Simulation summary

- Ge<sub>13</sub>Ir<sub>4</sub>Tm<sub>3</sub> (Pm-3n): r²SCAN Ge 4p electron count per atom (filled states) 2.6, germanium 4p band centre (filled states only, Fermi level at zero) -3.86 eV
- CoPt<sub>2</sub>Zr<sub>5</sub> (Pbam): r²SCAN unscreened plasma energy of the conduction electrons 2.64 eV, minimum unscreened plasma energy over polarizations 2.03 eV, ħω of the lowest plasmon 14.88 eV, −ε<sub>1</sub>/ε<sub>2</sub> at 633 nm 0.07, solar absorptivity of the opaque material 39 %, daylight transmission at 10 nm thickness 23 %